| compound | symmetry | case | theory | remark | ΔE_sub [eV] |
|---|---|---|---|---|---|
| MoNi2Si3 | Pmc21 | V substituting for Mo, 1 in 4 | HSE06 | - | 0.1 |
| Ti3Sn | Pm-3m | Lu substituting for Ti, 1 in 24 | r2SCAN+SOC | - | 0.4 |
| B2 PdIn | - | molybdenum substitutional on palladium (MoPd), sublattice concentration 1/16 | PBEsol | - | 2.0 |
| InGa5P4As2 | C222 | Sn substituting for Ga (site 1 of 3), 1 in 10 | MACE-MPA-0+D3(BJ) (machine-learned potential) | - | 0.8 |
| Sr4Mg3 | Cmmm | lithium substitutional on magnesium (LiMg), sublattice concentration 1/12 | PET-OMat-S (machine-learned potential) | - | 0.2 |
| monoclinic Ga2Se3 | - | mercury substitutional on gallium (HgGa) (site 2 of 2), sublattice concentration 1/20 | r2SCAN | - | 1.9 |
| 1T-ZrTe2 | P-3m1 | tin substitutional on zirconium (SnZr), sublattice concentration 1/9 | SevenNet-l3i5 (machine-learned potential) | doubtful: it includes the strain energy of another functional's geometry | 2.3 |
| SnAs | - | P substituting for As in a sheet, 1 in 18 | mBEEF | doubtful: it includes the strain energy of another functional's geometry | 0.2 |
| ordered Mg0.875Zn0.125O | Cm | sulfur substitutional on oxygen (SO) (site 3 of 8), sublattice concentration 1/32 | PBEsol | - | 3.0 |
| LaTaN2O | Fmm2 | S substituting for N (4-fold site), 1 in 12 | PBEsol | - | 0.9 |
| ordered Zr0.75Ti0.25Te2 | - | chlorine substitutional on tellurium (ClTe) (next to 1 Ti and 2 Zr) in a sheet, sublattice concentration 1/24 | r2SCAN | doubtful | -1.2 |
| Hf3Fe2In3 | P31m | gallium substitutional on indium (GaIn), sublattice concentration 1/9 | r2SCAN | - | -0.3 |